Q: What does PET-OMat-S (machine-learned potential) give for neutral germanium on the ruthenium site in LaRu2GeP (I4mm) (25-atom cell, μi = μi(pure element))?
A: The defect formation energy is 2.32 eV.